Computed values

cerium orthoniobate [I4_1/a]
functional: r2SCAN+U
5d-projected electron count per Ce site in the occupied bands: 1.1
mean energy of the filled cerium 5d states measured from the valence band edge: -5.53 eV
4f-projected electron count per Ce site in the occupied bands: 1.2
mean energy of the filled cerium 4f states measured from the valence band edge: -0.41 eV
4d-projected electron count per Nb site in the occupied bands: 2.6
mean energy of the filled niobium 4d states measured from the valence band edge: -6.00 eV

sodium magnesium hydride Na2Mg3H8 [C2/m]
functional: r2SCAN
1s-projected electron count per H site in the occupied bands: 1.7
mean energy of the filled hydrogen 1s states measured from the valence band edge: -1.57 eV

intermetallic MgTi6Pd12 [R-3]
functional: r2SCAN
3d-projected electron count per Ti site in the occupied bands: 2.7
occupied Ti 3d band center relative to the Fermi level: -2.18 eV
4d-projected electron count per Pd site in the occupied bands: 9.3
occupied Pd 4d band center relative to the Fermi level: -3.59 eV

Ca2CoZnN [P4/mmm]
functional: r2SCAN
3d-projected electron count per Co site in the occupied bands: 7.7
occupied Co 3d band center relative to the Fermi level: -2.40 eV
3d-projected electron count per Zn site in the occupied bands: 10
occupied Zn 3d band center relative to the Fermi level: -7.49 eV
2p-projected electron count per N site in the occupied bands: 4.5
occupied N 2p band center relative to the Fermi level: -4.47 eV

rubidium silver mercury chloride Rb2AgHgCl6 [P2_1/c]
functional: r2SCAN+rVV10
4p-projected electron count per Rb site in the occupied bands: 6.0
mean energy of the filled rubidium 4p states measured from the valence band edge: -9.49 eV
4d-projected electron count per Ag site in the occupied bands: 9.5
mean energy of the filled silver 4d states measured from the valence band edge: -3.39 eV
5d-projected electron count per Hg site in the occupied bands: 9.9
mean energy of the filled mercury 5d states measured from the valence band edge: -6.19 eV

intermetallic Ho5Ni2Bi [I4/mcm]
functional: r2SCAN
6p-projected electron count per Bi site in the occupied bands: 3.8
occupied Bi 6p band center relative to the Fermi level: -3.11 eV

langasite-type La3Ga5SnO14
functional: r2SCAN
2p-projected electron count per O site in the occupied bands: 4.9
mean energy of the filled oxygen 2p states measured from the valence band edge: -1.68 eV

half-Heusler niobium iron antimonide
functional: r2SCAN
5p-projected electron count per Sb site in the occupied bands: 3.5
mean energy of the filled antimony 5p states measured from the valence band edge: -3.79 eV

Ba7Ge3N2 [Cmmm]
functional: r2SCAN
2p-projected electron count per N site in the occupied bands: 4.7
occupied N 2p band center relative to the Fermi level: -1.37 eV

barium manganese fluoride Ba2MnF6 [P-3m1]
functional: r2SCAN+U
5p-projected electron count per Ba site in the occupied bands: 5.9
mean energy of the filled barium 5p states measured from the valence band edge: -11.53 eV
3d-projected electron count per Mn site in the occupied bands: 5.2
mean energy of the filled manganese 3d states measured from the valence band edge: -1.81 eV
2p-projected electron count per F site in the occupied bands: 5.8
mean energy of the filled fluorine 2p states measured from the valence band edge: -4.05 eV

lithium lanthanum neptunium oxide LiLaNp2O8 [Cmmm]
functional: r2SCAN+U
5d-projected electron count per La site in the occupied bands: 1.0
mean energy of the filled lanthanum 5d states measured from the valence band edge: -2.96 eV
4f-projected electron count per La site in the occupied bands: 0.2
mean energy of the filled lanthanum 4f states measured from the valence band edge: -1.89 eV
6d-projected electron count per Np site in the occupied bands: 1.6
mean energy of the filled neptunium 6d states measured from the valence band edge: -3.30 eV

intermetallic Y3Mg11 [Immm]
functional: r2SCAN
4d-projected electron count per Y site in the occupied bands: 2.6
occupied Y 4d band center relative to the Fermi level: -1.09 eV

yttrium tin telluride Y4SnTe3 [I4/mmm]
functional: r2SCAN+rVV10
4d-projected electron count per Y site in the occupied bands: 2.1
occupied Y 4d band center relative to the Fermi level: -3.22 eV
5s-projected electron count per Sn site in the occupied bands: 1.4
occupied Sn 5s band center relative to the Fermi level: -7.76 eV
5p-projected electron count per Sn site in the occupied bands: 3.3
occupied Sn 5p band center relative to the Fermi level: -2.06 eV

C20H31N8O11V3Zn2 [P1]
functional: r2SCAN+rVV10
2p-projected electron count per O site in the occupied bands: 4.9
mean energy of the filled oxygen 2p states measured from the valence band edge: -2.64 eV
2p-projected electron count per N site in the occupied bands: 3.5
mean energy of the filled nitrogen 2p states measured from the valence band edge: -5.05 eV
1s-projected electron count per H site in the occupied bands: 0.7
mean energy of the filled hydrogen 1s states measured from the valence band edge: -5.73 eV

C20H12Ag2O4 [C2/c]
functional: r2SCAN+rVV10
2p-projected electron count per O site in the occupied bands: 4.7
mean energy of the filled oxygen 2p states measured from the valence band edge: -4.30 eV

intermetallic Y4Ru2Ag [R-3m]
functional: r2SCAN
4d-projected electron count per Y site in the occupied bands: 2.0
occupied Y 4d band center relative to the Fermi level: -1.74 eV
4d-projected electron count per Ru site in the occupied bands: 7.6
occupied Ru 4d band center relative to the Fermi level: -1.65 eV
4d-projected electron count per Ag site in the occupied bands: 9.7
occupied Ag 4d band center relative to the Fermi level: -5.51 eV